* Cd3Zn5S5Se3 in Cm, neutral Cd-on-Zn antisite (site 3 of 5), 32-atom cell: HISS calculated largest E_g near the Fermi energy 2.701 eV, calculated electronic gap between occupied and empty levels 2.701 eV
* NiTa2O6 in P42/mnm, Ag substituting for Ta, 25% Ag: PBEsol+SOC (remark: doubtful: the moment doesn't fit the electron count, so bands are partly filled on this k-mesh) total spin moment per cell 1.169 Bohr magnetons, maximum local spin moment 0.730 Bohr magnetons, largest orbital moment magnitude on any atom 0.101 Bohr magnetons
* monoclinic Pd2AsTe in P2_1/c, Sb substitutional on As (Sb_As), substitution level 1/8: BEEF-vdW average DOS within approximately ±0.4 eV of the Fermi level 0.469 states/eV per atom
* tetragonal RuNi8 in I4/mmm, (1 0 1) facet, thickness t = 12.7 Å: HSE06 total magnetic moment per atom 1.0 μB per atom
* monoclinic TaNbN in P2_1/m, (0 1 0) facet, thickness t = 9.3 Å: LDA (remark: doubtful: it includes the strain energy of another functional's geometry) E_surf 3.1 J m⁻²
* Ca5Pd4Ag in P4/mmm: r²SCAN V/N 22 Å³/atom
* MAX-phase Zr2InN, Cl substitutional on N (Cl_N), substitution level 1/8: r²SCAN average DOS within approximately ±0.4 eV of the Fermi level 0.417 states/eV per atom
* tetragonal ZrTa2Si2 in P4/mbm, (1 0 0) facet, thickness t = 10.3 Å: PBEsol average DOS within approximately ±0.2 eV of the Fermi level 0.727 states/eV per atom
* tetragonal FeCoAl2 in P4/mmm, neutral Fe vacancy defect (v_Fe), +2.25% biaxial strain in the (001) plane, 32-atom supercell: PBEsol average DOS within approximately ±0.4 eV of the Fermi level 0.780 states/eV per atom, degree of spin polarisation around E_F -35.73 %, total spin moment per cell 3.889 Bohr magnetons, maximum local spin moment 1.746 Bohr magnetons
* Co2PtSi2, (100) film, about 13 Å thick (on the ordered crystal's own axes), with Ir for the outermost Co: PBEsol average nearest-neighbor distance ⟨d_NN⟩ 2.359 Å, thickness excluding van der Waals radii 11.98 Å, shortest interatomic distance between a substituted site and the remainder of the film 2.389 Å
* Ca2Pd6Sn in P-3m1: PET-MAD-S 1.6 (machine-learned potential) lowest zone-center optical phonon frequency (negative if imaginary) 65.94 cm⁻¹
* monoclinic FeRhS4 in P2_1/c, (0 1 0) facet, thickness t = 11.0 Å: HSE06 (remark: doubtful) calculated band gap 1.0 eV
* monoclinic Li4Ba3Bi4 in C2/m: HSE06 average DOS within approximately ±0.4 eV of the Fermi level 0.110 states/eV per atom
* Ca4SnP in P4/mmm, In substituting for Sn, 1 in 4: PBEsol average DOS within approximately ±0.4 eV of the Fermi level 0.412 states/eV per atom
* MoCo2Pt, (100) film, about 7 Å thick, with Ir for the outermost Co: PBEsol total magnetic moment per atom 0.3 μB per atom
* monoclinic InAl3P2As2 in Cm, (0 1 0) facet, thickness t = 4.0 Å: LDA ionization potential (IP) 5.9 eV